## clean, distorted cubic TaN(100) surface, I atom (bonded to 2 Ta of the surface) of reacted HI (split into I (on Ta) and H (on Ta)), adsorbed at a surface density of 0.65 × 10¹⁴ per cm²
r²SCAN+rVV10 results
remark: the thin slab distorts; the surface is metastable, as it has a lower form; other products may be lower
minimum I–Ta bond distance to the substrate: 2.97 Å
d_max(I–Ta) to the surface: 3.01 Å
z − z(top heavy atom of the adsorbate-free surface): 2.1 Å